compound & symmetry & case & functional & result \\
\hline
Ge$_{4}$Ni$_{3}$Pt & Pmc2$_{1}$, orthorhombic & +4.5% axial strain along [100] at fixed cross-section & LDA & density of states within about 0.4 eV of the Fermi level 0.322 states/eV per atom; uniaxial stress, positive in tension 8.891 GPa \\
Ru$_{7}$Si$_{4}$ & P-6m2, hexagonal & - & MACE-MPA-0 (machine-learned potential) & lowest optical phonon at the zone centre (negative if imaginary) 55.78 cm⁻¹ \\